Computed values

Within PBEsol+D3, AgAu$_{3}$Ca$_{2}$Ge$_{2}$S$_{4}$Se$_{4}$ (P2) (remark: doubtful: it includes the strain energy of another functional's geometry) is found to have an energy of mixing from CaAu2GeS2Se2 and CaAg2GeS2Se2 in the C2 structure of 7.015 meV/atom.